Simulation summary

| crystal | functional | result |
|---|---|---|
| P63/mmc Be(0001) on P63mc AlN(10-10) | r2SCAN+rVV10 | closest atomic contact across the interface 1.69 Å; interface dipole potential 1.14 eV |
| cubic KCl(100) on SiC(110) [F-43m], coincidence cell 2 | r2SCAN+rVV10 | W<sub>sep</sub> 0.628 J/m²; closest atomic contact across the interface 2.30 Å; interface dipole potential -2.41 eV |